* β-Ga₂O₃ [No. 12], Ti–vacancy defect pair (TiGa–VO), on the Ga site with 6 O neighbours at a mean 2.00 Å and the O site with 3 Ga neighbours at a mean 1.87 Å, net spin 1 μB at charge +2 and 0 μB at charge +1, in a metastable form at charge +2: HISS (remark: one charge is never the lowest (negative U); the pair isn't bound at some charges; such values missed their lab check) relaxation energy (charge +2, from the geometry of charge +1) 1.44 eV, Huang Rhys factor (charge +2, from the geometry of charge +1) 49, effective phonon energy (charge +2, along the +2/+1 configuration coordinate) 25 meV, relaxation energy (charge +1, from the geometry of charge +2) 1.56 eV, Huang Rhys factor (charge +1, from the geometry of charge +2) 45, effective phonon energy (charge +1, along the +2/+1 configuration coordinate) 31 meV